Relaxed structures from a DFT study of these cases:
- a Si dangling bond (backed by three N) with added S near the interface of Si3N4 on the polar faces of GaN
- a Si dangling bond (backed by three N) near the interface of Si3N4 on the polar faces of GaN

They can include metastable forms and reference structures, such as a clean host or a free molecule. Learned potentials proposed many of the starting structures, and made any amorphous part.

A periodic cell (Ga75H20N146SSi50, charge -1), relaxed in r2SCAN:
292
Lattice="11.4786 0 0 -0.4415 11.4701 0 -0.2932 -0.2245 23.9293" pbc="T T T"
H 7.243 10.268 0.026
N 10.157 1.234 0.446
N 0.016 6.63 0.538
N 9.17 4.408 0.681
N 6.116 4.988 0.744
N 6.985 1.966 0.808
N 3.831 2.706 0.831
N 0.748 3.56 0.834
N 2.16 8.856 0.844
N 10.53 9.636 0.784
N 4.299 11.082 0.776
N 1.679 0.43 0.855
N 3.025 5.766 0.93
N 8.287 7.364 0.93
N 5.26 8.119 1.012
N 7.416 10.404 1.013
Ga 8.732 2.502 1.24
Ga 10.12 7.838 1.338
Ga 9.225 10.977 1.311
Ga 6.521 0.268 1.436
Ga 3.373 0.895 1.447
Ga 0.394 1.678 1.358
Ga 5.681 3.179 1.394
Ga 10.939 4.876 1.409
Ga 7.825 5.564 1.443
Ga 4.736 6.278 1.388
Ga 1.76 7.03 1.371
Ga 0.831 10.179 1.386
Ga 2.568 4.066 1.468
Ga 3.899 9.352 1.528
Ga 7 8.626 1.598
N 0.348 1.742 3.34
N 8.79 2.506 3.268
N 10.959 4.833 3.336
N 10.096 7.847 3.309
N 9.213 10.941 3.298
N 6.526 0.196 3.4
N 3.469 0.947 3.405
N 5.645 3.263 3.363
N 2.559 3.991 3.416
N 7.865 5.552 3.373
N 4.806 6.315 3.389
N 1.678 7.096 3.363
N 3.892 9.374 3.446
N 0.804 10.124 3.365
N 7.005 8.619 3.499
Ga 7.004 1.999 3.947
Ga 1.676 0.452 3.983
Ga 10.084 1.239 3.988
Ga 3.895 2.733 4.026
Ga 0.792 3.509 3.998
Ga 9.201 4.27 3.973
Ga 6.091 5.033 4.014
Ga 3.017 5.805 3.966
Ga -0.063 6.602 4.015
Ga 8.347 7.332 4.021
Ga 2.107 8.864 4.033
Ga 10.52 9.647 3.973
Ga 7.451 10.435 4.015
Ga 5.219 8.081 4.056
Ga 4.338 11.163 4.065
N 7.002 1.989 5.926
N 9.209 4.276 5.93
N 3.015 5.805 5.943
N 10.521 9.648 5.937
N 1.682 0.458 5.961
N 10.088 1.224 5.956
N 3.897 2.743 5.98
N 0.802 3.511 5.956
N 6.11 5.033 5.961
N -0.074 6.583 5.965
N 8.34 7.343 5.964
N 5.22 8.096 5.996
N 2.121 8.877 5.982
N 7.449 10.42 5.968
N 4.338 11.164 6.009
Ga 6.555 0.214 6.602
Ga 3.44 0.968 6.625
Ga 0.375 1.733 6.622
Ga 8.757 2.494 6.581
Ga 5.669 3.245 6.59
Ga 2.572 4.026 6.596
Ga 10.973 4.789 6.59
Ga 7.878 5.552 6.563
Ga 4.777 6.299 6.596
Ga 1.708 7.083 6.593
Ga 10.099 7.878 6.603
Ga 6.998 8.626 6.574
Ga 3.889 9.372 6.612
Ga 0.801 10.153 6.622
Ga 9.212 10.913 6.612
N 8.756 2.498 8.535
N 5.663 3.239 8.543
N 10.99 4.791 8.542
N 7.876 5.565 8.501
N 4.785 6.289 8.546
N 1.716 7.088 8.536
N 6.994 8.628 8.521
N 6.545 0.197 8.564
N 3.441 0.969 8.58
N 0.386 1.729 8.596
N 2.575 4.02 8.558
N 10.108 7.906 8.553
N 3.889 9.358 8.553
N 0.813 10.149 8.594
N 9.213 10.91 8.572
Ga 9.203 4.302 9.127
Ga -0.055 6.601 9.138
Ga 8.332 7.355 9.12
Ga 5.231 8.083 9.142
Ga 10.084 1.229 9.195
Ga 6.99 1.983 9.188
Ga 3.895 2.753 9.22
Ga 0.833 3.515 9.242
Ga 6.125 5.019 9.159
Ga 3.012 5.8 9.203
Ga 2.132 8.859 9.224
Ga 7.441 10.398 9.189
Ga 4.314 11.142 9.178
Ga 1.703 0.443 9.286
Ga 10.544 9.681 9.288
N 9.2 4.342 11.048
N 8.345 7.377 11.034
N 10.063 1.244 11.133
N 6.141 4.986 11.11
N 3.008 5.802 11.148
N -0.056 6.634 11.056
N 5.245 8.047 11.077
N 4.275 11.094 11.112
N 6.993 1.967 11.153
N 3.896 2.758 11.174
N 0.831 3.528 11.239
N 2.148 8.831 11.179
N 7.429 10.395 11.156
N 1.714 0.425 11.264
N 10.555 9.743 11.318
Ga 6.474 0.162 11.708
Ga 8.775 2.566 11.695
Ga 10.963 4.867 11.653
Ga 7.873 5.623 11.716
Ga 4.799 6.253 11.716
Ga 10.094 7.896 11.729
Ga 6.998 8.587 11.706
Ga 5.666 3.22 11.782
Ga 1.678 7.05 11.821
Ga 3.934 9.283 11.759
Ga 3.485 0.963 11.869
Ga 0.352 1.712 11.853
Ga 2.607 4.054 11.938
Ga 9.127 11.001 11.871
Ga 0.933 10.1 12.017
H 3.724 1.11 13.44
H 0.209 1.527 13.39
N 6.109 0.017 13.537
N 8.956 2.95 13.543
N 10.801 5.195 13.583
N 8.09 5.771 13.629
N 5.02 6.102 13.609
N 10.005 7.814 13.622
N 6.988 8.273 13.591
N 1.409 7.117 13.74
N 4.066 8.677 13.748
N 2.955 4.286 13.808
N 9.036 -0.01 13.922
N 5.583 3.137 13.868
H -0.007 4.531 14.005
N 1.576 9.799 13.955
H 6.556 3.39 14.085
Si 9.159 4.569 14.081
Si 8.409 7.415 14.146
H 4.263 9.611 14.14
Si 5.501 7.607 14.211
Si -0.212 6.831 14.265
Si 4.559 4.655 14.376
H 0.469 2.664 14.457
Si 2.394 8.318 14.495
H 9.331 10.962 14.477
Si 5.616 1.338 14.584
Si 6.966 11.179 14.603
Si 8.851 1.713 14.706
N 0.564 3.404 15.157
Si 0.905 10.587 15.246
N 7.274 1.374 15.273
Si 2.188 3.915 15.286
N 1.533 0.796 15.484
N 9.21 4.317 15.745
N 10.679 10.639 15.667
N 3.378 2.732 15.836
N 8.481 7.857 15.844
N 4.666 0.456 15.886
N 10.114 1.83 15.895
N 5.704 7.642 15.918
N 6.588 10.168 15.893
N -0.385 6.778 16.008
N 4.711 4.83 16.104
Si 10.624 3.454 16.175
N 2.815 8.012 16.177
Si -0.085 0.798 16.27
Si 3.03 1.17 16.265
H 9.044 5.102 16.364
N 1.97 5.251 16.423
Si 7.051 8.594 16.424
Si 9.809 7.576 16.898
Si 4.388 7.884 16.945
N 1.297 10.012 16.88
Si 5.275 10.85 16.9
Si 4.54 3.334 16.984
H 6.436 2.06 17.064
Si 0.509 5.747 17.154
Si 3.461 5.391 17.268
Si -0.353 10.19 17.29
N 4.249 9.573 17.494
N 11.079 4.204 17.612
Si 2.522 9.149 17.592
N 5.699 2.348 17.711
H 6.816 6.029 17.812
N 2.594 1.33 17.91
N 10.309 8.912 17.931
N -0.123 0.315 17.989
N 6.865 0.116 18.141
N 9.392 6.424 18.082
N 7.142 8.802 18.12
N 3.49 3.963 18.196
N 4.08 6.684 18.164
H 2.061 0.579 18.321
N 0.587 6.753 18.573
H 8.724 2.136 18.729
Si 7.914 5.981 18.788
Si 2.68 2.699 18.936
Si 7.41 10.386 18.857
Si 5.922 1.251 19.134
N 9.663 2.203 19.11
Si 10.068 3.885 19.051
N 8.367 4.421 19.338
N 2.096 8.836 19.319
Si 10.389 0.687 19.41
Si 10.561 6.502 19.369
N 9.013 10.683 19.482
Si 10.117 9.289 19.639
Si 6.521 8.181 19.661
N 4.983 -0.09 19.925
Si 1.61 7.243 19.915
N 1.314 3.008 19.971
N 3.837 2.244 20.094
N 5.481 4.779 20.061
N 10.941 4.97 20.072
Si 4.35 6.29 20.061
N 4.891 8.076 20.093
N 2.533 5.819 20.236
N 7.473 6.885 20.215
N 9.886 7.763 20.308
N 6.696 9.794 20.298
N 6.455 2.398 20.367
Si 7.112 4.004 20.416
N 2.138 0.298 20.494
Si 1.145 4.648 20.608
N -0.026 9.872 20.6
Si 1.721 10.039 20.575
Si 4.937 3.289 20.729
Si 3.777 0.693 20.786
Si 4.809 9.748 20.761
N 10.997 0.93 21.135
Si 1.138 1.582 21.052
H -0.384 10.686 21.116
N 0.697 7.355 21.549
Si 8.671 7.376 21.459
H 0.16 8.221 21.511
N 3.148 9.861 21.655
Si 7.274 10.101 21.907
N 8.374 0.291 22.141
N 7.337 4.303 22.165
N 0.767 4.818 22.323
S 4.901 6.527 22.336
N 8.228 8.762 22.319
H 7.56 0.846 22.427
N 4.547 3.528 22.387
N 9.53 6.023 22.352
N 5.545 10.157 22.382
N 4.05 0.892 22.469
Si 9.804 1.261 22.49
N 1.666 2.281 22.543
N 10.106 3.031 22.518
Si -0.174 6.229 22.631
Si 8.942 4.397 22.826
Si 5.722 4.709 22.913
Si 4.053 10.79 22.945
Si 3.423 2.367 23.034
Si 0.372 3.343 23.037
H 10.16 9.393 23.692
H 7.919 7.305 23.849
H 1.941 8.626 23.752
H 5.007 7.9 23.912

A periodic cell (Ga75H20N146SSi50, charge +3), relaxed in r2SCAN:
292
Lattice="11.4786 0 0 -0.4415 11.4701 0 -0.2932 -0.2245 23.9293" pbc="T T T"
H 7.223 10.412 0.032
N 10.151 1.258 0.442
N 0.039 6.665 0.537
N 6.116 5.124 0.641
N 9.168 4.441 0.665
N 6.975 2.032 0.78
N 3.819 2.777 0.826
N 0.744 3.596 0.834
N 2.167 8.913 0.839
N 10.539 9.681 0.778
N 4.294 11.157 0.821
N 1.681 0.491 0.9
N 3.042 5.831 0.911
N 8.3 7.429 0.911
N 5.251 8.179 0.979
N 7.413 10.469 1.02
Ga 8.725 2.545 1.254
Ga 10.131 7.886 1.347
Ga 9.23 11.01 1.337
Ga 0.364 1.732 1.386
Ga 5.684 3.267 1.361
Ga 10.934 4.916 1.418
Ga 7.841 5.632 1.422
Ga 4.755 6.35 1.423
Ga 1.755 7.099 1.39
Ga 0.828 10.214 1.399
Ga 6.539 0.345 1.483
Ga 3.381 0.976 1.492
Ga 2.552 4.116 1.475
Ga 7.006 8.683 1.589
Ga 3.895 9.409 1.553
N 0.349 1.779 3.344
N 8.789 2.541 3.258
N 5.648 3.321 3.326
N 10.959 4.87 3.331
N 7.864 5.593 3.344
N 10.106 7.885 3.303
N 9.217 10.975 3.304
N 6.528 0.247 3.416
N 3.466 1 3.42
N 2.559 4.053 3.403
N 4.803 6.361 3.378
N 1.689 7.133 3.355
N 0.811 10.171 3.36
N 7.004 8.66 3.482
N 3.895 9.419 3.452
Ga 1.674 0.492 4.013
Ga 10.078 1.273 4.002
Ga 7.003 2.052 3.961
Ga 3.904 2.791 4.028
Ga 0.79 3.551 4.006
Ga 9.197 4.309 3.972
Ga 6.101 5.077 4.015
Ga 3.019 5.851 4.002
Ga -0.063 6.637 4.02
Ga 8.35 7.371 4.017
Ga 2.112 8.907 4.046
Ga 10.523 9.682 3.985
Ga 7.454 10.473 4.027
Ga 5.227 8.131 4.068
Ga 4.341 11.208 4.082
N 7.001 2.022 5.925
N 9.21 4.302 5.921
N 10.528 9.674 5.938
N 1.684 0.485 5.971
N 10.089 1.252 5.957
N 3.9 2.776 5.973
N 0.807 3.536 5.954
N 6.112 5.063 5.952
N 3.018 5.834 5.953
N -0.069 6.608 5.961
N 8.342 7.369 5.953
N 5.223 8.123 5.995
N 2.122 8.904 5.983
N 7.451 10.445 5.969
N 4.339 11.193 6.014
Ga 6.559 0.241 6.606
Ga 3.443 0.997 6.63
Ga 0.374 1.757 6.632
Ga 8.758 2.522 6.585
Ga 5.672 3.275 6.593
Ga 2.573 4.051 6.604
Ga 10.972 4.814 6.589
Ga 7.883 5.579 6.562
Ga 4.783 6.327 6.603
Ga 1.705 7.111 6.602
Ga 10.1 7.902 6.603
Ga 7.004 8.649 6.578
Ga 3.891 9.398 6.619
Ga 0.803 10.178 6.636
Ga 9.215 10.937 6.615
N 8.758 2.508 8.537
N 5.667 3.249 8.544
N 10.99 4.802 8.542
N 7.881 5.577 8.498
N 4.787 6.301 8.549
N 1.715 7.101 8.542
N 6.997 8.637 8.52
N 6.548 0.206 8.564
N 3.445 0.983 8.585
N 0.389 1.74 8.603
N 2.576 4.03 8.562
N 10.109 7.918 8.552
N 3.891 9.37 8.558
N 0.817 10.165 8.605
N 9.217 10.922 8.573
Ga 9.202 4.308 9.125
Ga 6.131 5.029 9.148
Ga -0.058 6.611 9.137
Ga 8.334 7.365 9.118
Ga 5.236 8.095 9.136
Ga 10.085 1.238 9.196
Ga 6.995 1.987 9.187
Ga 3.899 2.764 9.212
Ga 0.829 3.525 9.238
Ga 3.012 5.813 9.193
Ga 2.133 8.871 9.222
Ga 7.446 10.406 9.181
Ga 4.321 11.154 9.172
Ga 1.708 0.458 9.289
Ga 10.544 9.69 9.284
N 8.346 7.373 11.038
N 10.069 1.239 11.139
N 9.197 4.331 11.054
N 6.147 4.981 11.102
N 3.006 5.798 11.148
N -0.062 6.632 11.061
N 5.248 8.044 11.078
N 4.282 11.091 11.116
N 6.996 1.947 11.16
N 3.903 2.756 11.18
N 0.828 3.524 11.244
N 2.146 8.831 11.185
N 7.438 10.384 11.151
N 1.732 0.432 11.291
N 10.558 9.739 11.326
Ga 10.957 4.863 11.643
Ga 6.489 0.137 11.708
Ga 8.775 2.554 11.696
Ga 7.875 5.617 11.7
Ga 4.803 6.245 11.681
Ga 10.091 7.895 11.726
Ga 7.002 8.584 11.699
Ga 3.933 9.277 11.739
Ga 3.511 0.963 11.846
Ga 5.684 3.213 11.759
Ga 1.672 7.048 11.802
Ga 0.349 1.709 11.857
Ga 2.603 4.044 11.894
Ga 9.13 10.994 11.86
Ga 0.927 10.102 12.001
H 0.204 1.499 13.397
N 6.106 -0.095 13.542
H 3.916 1.141 13.471
N 8.928 2.921 13.558
N 10.782 5.177 13.582
N 8.074 5.758 13.631
N 5.014 6.066 13.589
N 9.988 7.788 13.632
N 6.976 8.263 13.598
N 1.404 7.093 13.739
N 4.053 8.642 13.745
N 2.975 4.229 13.803
N 9.019 -0.043 13.941
N 5.594 3.101 13.86
H -0.028 4.504 13.986
N 1.566 9.781 13.974
H 6.57 3.324 14.087
Si 9.141 4.543 14.079
H 4.266 9.583 14.115
Si 8.39 7.399 14.152
Si 5.489 7.585 14.183
Si 4.601 4.597 14.338
Si -0.223 6.801 14.26
H 0.433 2.614 14.425
Si 5.551 1.254 14.516
Si 2.386 8.306 14.476
H 9.325 10.931 14.475
Si 6.957 11.114 14.623
Si 8.812 1.671 14.706
N 0.54 3.355 15.127
N 7.223 1.315 15.266
Si 2.15 3.868 15.26
Si 0.891 10.558 15.269
N 1.51 0.767 15.538
N 9.2 4.301 15.748
N 10.667 10.596 15.688
N 4.637 0.412 15.913
N 10.075 1.796 15.918
N 3.348 2.725 15.882
N 5.682 7.59 15.9
N 8.46 7.815 15.87
N 6.583 10.113 15.947
N -0.385 6.756 16.012
N 4.73 4.795 16.066
Si 10.605 3.418 16.156
N 2.807 7.999 16.175
Si -0.134 0.756 16.294
Si 3.016 1.139 16.288
H 9.056 5.095 16.358
N 1.939 5.219 16.363
Si 7.019 8.517 16.451
Si 9.808 7.542 16.893
Si 4.377 7.885 16.899
N 1.286 9.987 16.921
Si 5.257 10.81 16.908
H 6.422 2.022 16.995
Si 4.566 3.326 16.985
Si 3.441 5.38 17.115
Si 0.491 5.711 17.144
Si -0.372 10.147 17.305
N 11.085 4.157 17.6
Si 2.505 9.112 17.611
N 4.248 9.524 17.563
N 5.735 2.334 17.698
N 2.59 1.351 17.939
H 6.815 6.001 17.866
N 10.287 8.869 17.943
N -0.176 0.25 18.026
N 9.422 6.389 18.088
N 4.065 6.634 18.078
N 6.861 0.031 18.183
N 3.523 4.026 18.208
N 6.996 8.645 18.191
H 1.948 0.658 18.305
H 8.813 2.075 18.51
N 0.627 6.701 18.582
Si 7.962 5.924 18.785
Si 2.651 2.739 18.937
Si 7.319 10.236 18.901
Si 10.076 3.816 19.035
Si 6.008 1.264 19.098
N 9.63 2.137 19.115
N 8.367 4.342 19.28
N 2.16 8.772 19.35
Si 10.32 0.613 19.435
Si 10.593 6.461 19.367
N 8.919 10.573 19.54
Si 10.116 9.237 19.643
Si 4.224 5.835 19.657
Si 6.448 7.936 19.755
N 4.972 0.062 19.909
N 1.243 2.966 19.939
Si 1.657 7.177 19.938
N 5.488 4.663 20.072
N 10.914 4.922 20.069
N 3.743 2.336 20.165
N 2.525 5.683 20.224
N 7.579 6.792 20.251
N 9.948 7.717 20.329
N 6.488 9.602 20.349
N 6.474 2.334 20.393
Si 7.151 3.934 20.384
N 4.936 7.26 20.45
N 2.125 0.279 20.501
Si 1.746 10.022 20.543
Si 1.092 4.583 20.606
N -0.003 9.845 20.57
Si 3.72 0.773 20.793
Si 4.969 3.208 20.792
Si 4.865 10.149 20.872
Si 1.093 1.557 21.041
N 10.967 0.883 21.139
H -0.363 10.647 21.104
N 0.762 7.321 21.548
Si 8.738 7.331 21.474
H 0.239 8.196 21.49
N 3.254 9.93 21.625
Si 7.305 10.087 21.931
N 8.387 0.266 22.128
N 7.366 4.302 22.115
S 5.173 6.883 22.148
N 0.774 4.803 22.322
N 8.248 8.744 22.275
N 4.554 3.619 22.404
N 9.572 6.01 22.366
N 5.601 10.379 22.443
H 7.573 0.794 22.463
N 4.032 0.972 22.469
Si 9.806 1.248 22.506
N 1.639 2.277 22.529
N 10.107 3.023 22.504
Si -0.137 6.228 22.659
Si 8.968 4.394 22.824
Si 5.787 4.774 22.822
Si 3.395 2.445 23.042
Si 0.35 3.338 23.045
Si 4.077 10.919 23.031
H 1.949 8.671 23.748
H 10.18 9.444 23.686
H 7.94 7.373 23.832
H 4.978 8.028 23.888

A periodic cell (Ga75H20N146SSi50, charge +2, net moment 1 μB), relaxed in r2SCAN:
292
Lattice="11.4786 0 0 -0.4415 11.4701 0 -0.2932 -0.2245 23.9293" pbc="T T T"
H 7.226 10.431 0.026
N 10.152 1.267 0.439
N 0.039 6.67 0.535
N 6.121 5.135 0.628
N 9.175 4.446 0.661
N 1.686 0.488 0.83
N 6.979 2.039 0.769
N 3.821 2.784 0.816
N 0.747 3.598 0.829
N 2.17 8.922 0.833
N 10.541 9.688 0.777
N 4.3 11.162 0.814
N 8.3 7.437 0.902
N 3.039 5.837 1.017
N 5.257 8.194 0.966
N 7.416 10.482 1.015
Ga 8.73 2.546 1.246
Ga 5.689 3.267 1.347
Ga 10.126 7.898 1.341
Ga 9.234 11.02 1.331
Ga 0.382 1.707 1.369
Ga 10.934 4.915 1.414
Ga 7.852 5.636 1.413
Ga 4.822 6.371 1.422
Ga 1.706 7.15 1.407
Ga 0.83 10.247 1.394
Ga 6.537 0.357 1.476
Ga 3.358 0.964 1.473
Ga 2.533 4.052 1.489
Ga 3.898 9.423 1.544
Ga 7.015 8.7 1.581
N 0.351 1.783 3.335
N 8.792 2.547 3.254
N 5.649 3.328 3.316
N 10.961 4.875 3.327
N 7.864 5.6 3.336
N 10.107 7.889 3.298
N 9.219 10.98 3.3
N 6.529 0.253 3.41
N 3.468 1.006 3.407
N 2.561 4.061 3.4
N 4.797 6.364 3.362
N 1.693 7.134 3.351
N 3.896 9.424 3.443
N 0.812 10.17 3.359
N 7.004 8.666 3.474
Ga 1.676 0.496 4.006
Ga 10.084 1.28 3.999
Ga 7.006 2.057 3.955
Ga 3.911 2.787 4.026
Ga 0.783 3.549 4.008
Ga 9.197 4.312 3.97
Ga 6.105 5.076 4.011
Ga 3.019 5.853 4.016
Ga -0.069 6.639 4.022
Ga 8.35 7.378 4.015
Ga 2.114 8.92 4.048
Ga 10.527 9.69 3.985
Ga 7.456 10.482 4.025
Ga 5.228 8.143 4.065
Ga 4.341 11.219 4.077
N 7.002 2.029 5.919
N 0.808 3.543 5.95
N 9.21 4.31 5.916
N 6.112 5.071 5.943
N 8.344 7.375 5.949
N 10.528 9.68 5.936
N 1.686 0.49 5.965
N 10.09 1.258 5.954
N 3.902 2.783 5.966
N 3.02 5.84 5.951
N -0.066 6.615 5.957
N 5.224 8.127 5.987
N 2.124 8.907 5.979
N 7.452 10.451 5.965
N 4.34 11.198 6.007
Ga 6.56 0.247 6.607
Ga 3.444 1.002 6.63
Ga 0.375 1.762 6.632
Ga 8.759 2.527 6.585
Ga 5.673 3.281 6.594
Ga 2.574 4.053 6.609
Ga 10.973 4.819 6.593
Ga 7.884 5.586 6.563
Ga 4.786 6.334 6.608
Ga 1.706 7.119 6.608
Ga 10.101 7.91 6.607
Ga 7.006 8.657 6.58
Ga 3.893 9.405 6.621
Ga 0.803 10.185 6.636
Ga 9.215 10.944 6.618
N 8.759 2.515 8.534
N 5.669 3.257 8.539
N 10.991 4.809 8.539
N 7.881 5.584 8.495
N 4.789 6.307 8.545
N 1.716 7.108 8.54
N 6.999 8.644 8.518
N 6.549 0.214 8.561
N 3.447 0.988 8.579
N 0.39 1.746 8.599
N 2.577 4.037 8.557
N 10.11 7.924 8.551
N 3.893 9.377 8.554
N 0.818 10.171 8.6
N 9.217 10.928 8.572
Ga 9.204 4.316 9.131
Ga -0.057 6.618 9.144
Ga 8.336 7.371 9.125
Ga 5.237 8.102 9.143
Ga 10.086 1.245 9.199
Ga 6.996 1.995 9.191
Ga 3.901 2.77 9.217
Ga 0.831 3.531 9.243
Ga 6.132 5.035 9.156
Ga 3.013 5.818 9.199
Ga 2.135 8.879 9.229
Ga 7.446 10.414 9.189
Ga 4.321 11.161 9.179
Ga 1.71 0.464 9.292
Ga 10.546 9.697 9.292
N 8.348 7.38 11.039
N 10.068 1.245 11.138
N 9.198 4.34 11.054
N 6.146 4.988 11.102
N 3.005 5.806 11.141
N -0.06 6.64 11.061
N 5.25 8.052 11.077
N 4.283 11.1 11.116
N 6.998 1.957 11.158
N 3.903 2.762 11.171
N 0.827 3.53 11.238
N 2.148 8.839 11.184
N 7.437 10.394 11.155
N 1.731 0.438 11.281
N 10.56 9.747 11.324
Ga 6.486 0.149 11.719
Ga 8.777 2.563 11.701
Ga 10.96 4.871 11.651
Ga 7.874 5.624 11.715
Ga 4.798 6.252 11.691
Ga 10.093 7.903 11.738
Ga 7.003 8.589 11.707
Ga 3.936 9.285 11.749
Ga 5.679 3.22 11.768
Ga 1.676 7.055 11.812
Ga 3.507 0.973 11.858
Ga 0.352 1.716 11.856
Ga 2.603 4.053 11.91
Ga 9.131 11.001 11.868
Ga 0.933 10.11 12.013
H 0.206 1.498 13.393
H 3.865 1.137 13.463
N 6.108 -0.068 13.551
N 8.942 2.928 13.56
N 10.794 5.185 13.585
N 8.08 5.758 13.635
N 5.006 6.079 13.586
N 9.997 7.808 13.638
N 6.985 8.266 13.599
N 1.406 7.113 13.738
N 4.062 8.659 13.743
N 2.966 4.218 13.787
N 9.024 -0.033 13.942
N 5.594 3.108 13.855
H -0.012 4.518 13.993
N 1.582 9.808 13.971
H 6.565 3.349 14.087
Si 9.149 4.554 14.081
Si 8.401 7.399 14.149
H 4.275 9.597 14.118
Si 5.494 7.583 14.179
Si 4.573 4.611 14.322
Si -0.215 6.82 14.258
H 0.434 2.617 14.427
Si 5.572 1.278 14.543
Si 2.389 8.321 14.472
H 9.329 10.94 14.479
Si 6.962 11.128 14.629
Si 8.823 1.683 14.714
N 0.55 3.355 15.13
Si 2.173 3.852 15.24
N 7.238 1.331 15.282
Si 0.904 10.577 15.268
N 1.52 0.783 15.544
N 9.212 4.305 15.749
N 10.678 10.609 15.686
N 4.65 0.417 15.924
N 10.085 1.802 15.924
N 3.375 2.721 15.889
N 5.686 7.601 15.897
N 8.465 7.817 15.87
N 6.595 10.122 15.95
N -0.377 6.763 16.012
N 4.73 4.806 16.055
Si 10.619 3.425 16.156
N 2.811 8.014 16.171
Si -0.118 0.767 16.298
Si 3.024 1.152 16.305
H 9.067 5.097 16.361
N 1.944 5.212 16.356
Si 7.026 8.522 16.447
Si 9.814 7.547 16.891
Si 4.38 7.894 16.892
N 1.295 10 16.922
Si 5.264 10.811 16.911
H 6.437 2.038 17.001
Si 4.573 3.336 16.979
Si 3.445 5.387 17.099
Si 0.505 5.716 17.137
Si -0.364 10.153 17.301
N 11.093 4.164 17.602
Si 2.515 9.121 17.605
N 4.26 9.527 17.573
N 5.751 2.354 17.704
H 6.816 6.004 17.876
N 10.296 8.876 17.942
N -0.172 0.254 18.027
N 2.603 1.357 17.954
N 9.425 6.394 18.086
N 4.064 6.641 18.069
N 6.872 0.035 18.188
N 3.542 4.049 18.221
N 7.004 8.646 18.19
H 2.013 0.643 18.357
H 8.829 2.083 18.501
N 0.635 6.707 18.58
Si 7.969 5.932 18.79
Si 2.662 2.753 18.933
Si 7.328 10.236 18.899
Si 10.089 3.824 19.035
Si 6.02 1.272 19.093
N 9.638 2.144 19.118
N 8.377 4.348 19.282
N 2.163 8.783 19.349
Si 10.326 0.617 19.431
Si 10.599 6.468 19.361
N 8.926 10.576 19.544
Si 4.223 5.829 19.637
Si 10.127 9.241 19.644
Si 6.444 7.932 19.752
N 4.979 0.07 19.908
N 1.249 2.978 19.933
Si 1.665 7.187 19.934
N 5.502 4.67 20.085
N 10.921 4.932 20.076
N 3.744 2.35 20.175
N 2.528 5.691 20.227
N 7.58 6.795 20.259
N 9.961 7.722 20.327
N 6.494 9.602 20.348
N 6.482 2.336 20.398
Si 7.16 3.937 20.381
N 4.924 7.266 20.433
N 2.134 0.286 20.506
Si 1.75 10.03 20.543
Si 1.102 4.594 20.601
N 0.004 9.854 20.576
Si 3.728 0.783 20.789
Si 4.98 3.212 20.793
Si 4.872 10.153 20.866
Si 1.104 1.571 21.034
N 10.976 0.896 21.138
H -0.354 10.658 21.106
Si 8.747 7.346 21.464
H 0.251 8.208 21.493
N 0.779 7.337 21.559
N 3.261 9.936 21.626
Si 7.316 10.089 21.923
N 8.395 0.273 22.125
N 7.381 4.303 22.114
S 5.166 6.88 22.14
N 0.794 4.822 22.332
N 8.264 8.754 22.277
N 4.564 3.628 22.408
N 9.578 6.021 22.369
N 5.609 10.385 22.44
H 7.581 0.802 22.454
N 4.045 0.98 22.466
Si 9.816 1.254 22.498
N 1.653 2.301 22.517
N 10.122 3.033 22.505
Si -0.134 6.242 22.643
Si 8.979 4.402 22.816
Si 5.8 4.794 22.794
Si 3.398 2.449 23.026
Si 0.363 3.348 23.035
Si 4.082 10.923 23.021
H 1.942 8.685 23.742
H 10.18 9.454 23.685
H 7.943 7.386 23.824
H 4.992 8.036 23.873
